Calculated properties

With r²SCAN+rVV10, we obtain for Tl2ZrSeS2 in No. 11 an effective mass of electrons of 1.10 mₑ. With r²SCAN+rVV10, we obtain for Cs2MnAuSe4 in No. 38 an effective mass of electrons of 0.61 mₑ. With r²SCAN+rVV10, we obtain for CsNaAg2Se2 in No. 164 an effective mass of electrons of 0.12 mₑ. With r2SCAN, we obtain for ZnPbP14 in No. 62 an effective mass of electrons of 1.00 mₑ.